{"formula": "Sc2YN3", "sg": "P21/m", "xc": "PET-OMAD-S (machine-learned potential)", "Voigt–Reuss–Hill shear modulus [GPa]": 141.2, "VRH-averaged elastic modulus E [GPa]": 338.2, "Poisson's ratio (Voigt–Reuss–Hill average)": 0.197, "speed of sound (longitudinal, polycrystalline) [km/s]": 8.645, "polycrystalline transverse sound velocity [km/s]": 5.308, "Debye temperature from elastic constants [K]": 757.8}
{"formula": "ordered AlP0.2As0.8", "sg": "No. 119", "xc": "PET-OMAD-S+D3(BJ) (machine-learned potential)", "Voigt–Reuss–Hill shear modulus [GPa]": 37.06, "VRH-averaged elastic modulus E [GPa]": 95.55, "elastic stiffness coefficient c11 [GPa]": 133.9, "elastic stiffness coefficient c12 [GPa]": 34.12, "elastic stiffness coefficient c13 [GPa]": 59.34, "elastic stiffness coefficient c33 [GPa]": 106.5}
{"formula": "BaGa2Po4", "sg": "No. 97", "xc": "PET-MAD-S 1.6 (machine-learned potential)", "Voigt–Reuss–Hill shear modulus [GPa]": 12.90, "VRH-averaged elastic modulus E [GPa]": 32.68, "elastic stiffness coefficient c11 [GPa]": 34.40, "elastic stiffness coefficient c12 [GPa]": 16.74, "elastic stiffness coefficient c13 [GPa]": 15.21, "elastic stiffness coefficient c33 [GPa]": 49.29}
{"formula": "LaPt2Al", "sg": "No. 166", "xc": "PET-OMat-S (machine-learned potential)", "Voigt–Reuss–Hill shear modulus [GPa]": 34.14, "VRH-averaged elastic modulus E [GPa]": 91.94, "elastic stiffness coefficient c11 [GPa]": 170.0, "elastic stiffness coefficient c12 [GPa]": 84.24, "elastic stiffness coefficient c13 [GPa]": 69.60, "elastic stiffness coefficient c33 [GPa]": 126.3}
{"formula": "ordered Ga2Te1.5S0.5Se", "sg": "No. 8", "xc": "PET-OMat-S (machine-learned potential)", "Voigt–Reuss–Hill shear modulus [GPa]": 10.96, "VRH-averaged elastic modulus E [GPa]": 27.93, "maximum phonon frequency at Γ (simulation cell) [1/cm]": 316.8, "Poisson's ratio (Voigt–Reuss–Hill average)": 0.274, "speed of sound (longitudinal, polycrystalline) [km/s]": 2.877, "polycrystalline transverse sound velocity [km/s]": 1.606}
{"formula": "ordered Cd0.2Hg0.8S0.2Se0.8", "sg": "No. 44", "xc": "PBEsol", "Voigt–Reuss–Hill shear modulus [GPa]": 14.58, "VRH-averaged elastic modulus E [GPa]": 40.09, "Poisson's ratio (Voigt–Reuss–Hill average)": 0.374, "speed of sound (longitudinal, polycrystalline) [km/s]": 3.112, "polycrystalline transverse sound velocity [km/s]": 1.395, "Debye temperature from elastic constants [K]": 154.3}
{"formula": "Ba2Ca4Sr3Mg3", "sg": "No. 12", "xc": "PET-MAD-S 1.6 (machine-learned potential)", "Voigt–Reuss–Hill shear modulus [GPa]": 8.30, "VRH-averaged elastic modulus E [GPa]": 21.05, "maximum phonon frequency at Γ (simulation cell) [1/cm]": 172.3, "energy relative to the composition-weighted average of Ba2SrMg and Ca2SrMg in their P4/mmm forms [meV per atom]": 13.69, "Poisson's ratio (Voigt–Reuss–Hill average)": 0.268, "speed of sound (longitudinal, polycrystalline) [km/s]": 3.290}
{"formula": "SrCaNI", "sg": "No. 186", "xc": "PET-MAD-S 1.6 (machine-learned potential)", "Voigt–Reuss–Hill shear modulus [GPa]": 31.45, "VRH-averaged elastic modulus E [GPa]": 77.72, "elastic stiffness coefficient c11 [GPa]": 97.26, "elastic stiffness coefficient c12 [GPa]": 34.50, "elastic stiffness coefficient c13 [GPa]": 20.81, "elastic stiffness coefficient c33 [GPa]": 95.50}